compound  system  method  remark  result
Rh(EtCp)(chd) adsorbed on Rh(111) precovered with 5.7 NH per nm²  1.57 nm² cell, chd: 1,3-cyclohexadiene  rev-vdW-DF2  -  net charge of the adsorbed species by Bader analysis -0.05 e; adsorption-induced work function change 0.03 eV; maximum harmonic vibrational wavenumber of the adsorbate 3145 cm⁻¹
(CH3)2NNH2 adsorbed on the Ir(111) surface precovered with 2.9 × 10^14 PF3/cm²  lateral cell area: 1.03 nm²  rev-vdW-DF2  -  net charge of the adsorbed species by Bader analysis 0.37 e; adsorption-induced work function change -1.14 eV; maximum harmonic vibrational wavenumber of the adsorbate 3383 cm⁻¹
COOH adsorbed on the Mo(321) surface precovered with 3.0 × 10^14 (CH3)3CN/cm²  lateral cell area: 1.67 nm²  rev-vdW-DF2  the layer rearranges into a lower form than its reference; the search may have missed a lower arrangement of the layer  net charge of the adsorbed species by Bader analysis -1.18 e; adsorption-induced work function change -0.04 eV; maximum harmonic vibrational wavenumber of the adsorbate 3506 cm⁻¹
SiH2Cl2 adsorbed on GaN(10-10) carrying a single NH2 on every top-layer Ga and a single H on every top-layer N  adsorbed without dissociation, 1.01/nm²  r²SCAN+rVV10  -  net charge of the adsorbed species by Bader partitioning -0.02 e; E_vac(after adsorption) − E_vac(before adsorption) 1.40 eV
Ru(Me-amd)2(CO)2 adsorbed on Ru(0001) precovered with 1.9 Me-amd per nm²  1.59 nm² cell, Me-amd: N,N'-dimethylacetamidinate  rev-vdW-DF2  -  net charge of the adsorbed species by Bader analysis -1.20 e; adsorption-induced work function change 0.06 eV; maximum harmonic vibrational wavenumber of the adsorbate 3094 cm⁻¹
H2 adsorbed on Si-terminated NiSi2(111) precovered with 9.5 Cl per nm²  1.15 nm² cell  rev-vdW-DF2  the surface itself rearranges  net charge of the adsorbed species by Bader analysis 0.00 e; adsorption-induced work function change 0.00 eV; maximum harmonic vibrational wavenumber of the adsorbate 4290 cm⁻¹
SiHI2 adsorbed on Si-terminated tetragonal MoSi2(112) precovered with 2.4 (CH3)3CN per nm²  lateral cell area: 1.65 nm²  rev-vdW-DF2  -  net charge of the adsorbed species by Bader analysis -0.32 e; adsorption-induced work function change 0.31 eV; maximum harmonic vibrational wavenumber of the adsorbate 2115 cm⁻¹